DFT results

Formula & Space group & System & Method & Remark & Surface energy [J/m²] \\
\hline
cubic Sc2TcAl & #225 & (111) face & r2SCAN+rVV10 & - & 1.96 \\
tetragonal Tm4As3S3 & #99 & (001) face & DFT-r2SCAN & - & 0.70 \\
PbGe3O8 & Cmmm & (110) surface & DFT-r2SCAN & - & 0.94 \\
monoclinic Ac2Be2O5 & #15 & (11-2) face & DFT-r2SCAN & may be polar & 1.18 \\
Cs8Sb & I4/m & (210) surface & DFT-r2SCAN & perhaps lowered by a distortion & 0.05 \\
orthorhombic Rb4Pt3S5 & #69 & (012) face & DFT-r2SCAN & - & 0.29 \\
tetragonal MgAl2Te4 & #121 & (102) face & r2SCAN+rVV10 & - & 0.53 \\
cubic Ir4Zn3Al & #229 & (211) face & DFT-r2SCAN & - & 2.40 \\
tetragonal lead nickel vanadate (PbNi2V2O8) & #110 & (101) face & r2SCAN+U & may be polar & 0.90 \\
monoclinic wolframite scandium orthoniobate & - & (110) face & DFT-r2SCAN & - & 1.24 \\
PbHfO3 & R3c & (11-26) surface & DFT-r2SCAN & - & 1.18 \\
pyrochlore Pb2Ta2O7 & Fd-3m & (111) surface & DFT-r2SCAN & may be polar & 1.42 \\
orthorhombic Ba2Sn & #62 & (111) face & r2SCAN+rVV10 & - & 0.58 \\
orthorhombic KHTe & #61 & (010) face & r2SCAN+rVV10 & - & 0.14 \\
orthorhombic Hf2Zr6Ta2O21 & #46 & (411) face & DFT-r2SCAN & - & 1.69 \\
orthorhombic Hg3Te2I2 & #35 & (010) face & r2SCAN+rVV10 & - & 0.32 \\
orthorhombic Ag2Ti2VO6(PO4) & #33 & (001) face & r2SCAN+rVV10 & - & 0.69 \\
monoclinic tricalcium divanadate (Ca3V2O8) & #12 & (310) face & DFT-r2SCAN & - & 0.72 \\
tetragonal PtHg & #123 & (101) face & DFT-PBEsol & - & 1.00 \\
KAgSe & Cmcm & (011) surface & r2SCAN+rVV10 & - & 0.40 \\
tetragonal YBiTe & #129 & (111) face & r2SCAN+rVV10 & - & 0.62 \\
tetragonal YBiZrO4Cl2 & #107 & (107) face & r2SCAN+rVV10 & - & 0.78 \\
monoclinic LaBiO4 & #15 & (22-1) face & DFT-r2SCAN & - & 0.82 \\
tetragonal Nb5GeSb2 & #140 & (110) face & r2SCAN+rVV10 & - & 1.88 \\